When germanium at the zirconium position adjacent to gallium at the zirconium position (Ge_{Zr}–Ga_{Zr}) in monoclinic zirconium oxide (lowest formation energy configuration for each q) is calculated with HSE06 hybrid DFT (remark: its two charges lie on unlike sites or axes; not checked against measurements), the E(−/3−) - E_VBM is 3.98 eV, the pressure coefficient of the (-1/-3) transition level relative to the valence band maximum is 36 meV/GPa and the rate of change with pressure of E_C − E_T for the (-1/-3) level is -39 meV/GPa. When a monovacancy adjacent to substitutional oxygen (V_{C}–O_{C}) in carbon (Fd-3m) (spin magnetic moments of 1 and 2 μB in charge states +1 and 0, respectively) is calculated with r2SCAN meta-GGA (remark: may be a broken-symmetry spin state; this method missed its lab check), the E(+/0) - E_VBM is 1.29 eV and the E_CBM - E(+/0) is 3.07 eV. We ran dielectric-dependent range-separated hybrid r2SCAN on a complex of Mo-site vanadium and a neighboring hydrogen adatom in freestanding single-layer 2H-MoS2 (remark: a charge is only barely stable; such values missed their lab check) and found that its E(+/0) - E_VBM is 0.14 eV, its E_CBM - E(+/0) is 2.61 eV and its position of the +1/0 defect transition level relative to E_vac is -6.52 eV. We ran r2SCAN with HSE06 band edges on a Bi-on-Al substitution in zincblende AlP (F-43m) (remark: spin-orbit coupling matters here, and is left out) and found that its E(2+/+) - E_VBM is 0.67 eV, its E_CBM - E(2+/+) is 1.61 eV, its E(+/0) - E_VBM is 1.35 eV and its E_CBM - E(+/0) is 0.93 eV. We ran r2SCAN meta-GGA on a nitrogen vacancy adjacent to beryllium at the gallium position (V_{N}–Be_{Ga}) in hexagonal gallium(III) nitride (lowest formation energy configuration for each q) (remark: its two charges lie on unlike sites or axes; not checked against measurements) and found that its E(2+/0) - E_VBM is 0.43 eV, its pressure coefficient of the (+2/0) transition level relative to the valence band maximum is -37 meV/GPa and its rate of change with pressure of E_C − E_T for the (+2/0) level is 72 meV/GPa. When Ge (Fd-3m) is measured, the defect level above the valence band is 0.22 eV (single crystal, for Se, double donor, singly ionised Se+ level, Fermi level spectroscopy). We ran DD-r2SCAN on substitutional selenium (Se_{Ge}) in diamond-cubic germanium (Fd-3m) (lowest formation energy configuration for each q) and found that its E(2+/+) - E_VBM is 0.13 eV, its pressure coefficient of the (+2/+1) transition level relative to the valence band maximum is 7 meV/GPa and its rate of change with pressure of E_C − E_T for the (+2/+1) level is 41 meV/GPa. When an extra Ni atom in amorphous Hf2Si2O5N2 (mean over cells' lowest sites) is calculated with r2SCAN+rVV10 on r2SCAN geometries (remark: not checked against measurements; a learned potential made the glass), the E(2+/+) - E_VBM is 1.59 eV, the E(+/0) - E_VBM is 1.71 eV and the E(0/−) - E_VBM is 2.92 eV. When interstitial Ar in FeSi-type RuSi (P213) is calculated with HSE06 hybrid DFT (remark: an unsure finite-size correction; a lower state may be missing; spin-orbit coupling matters here, and is left out; the carriers may be the host's own; may be too deep; a less sure level; a level near a band edge may be too shallow; a charge may not be stable; this method missed its lab check), the E(2+/+) - E_VBM is 0.26 eV, the E_CBM - E(2+/+) is 0.48 eV, the E(+/0) - E_VBM is 0.31 eV and the E_CBM - E(+/0) is 0.43 eV.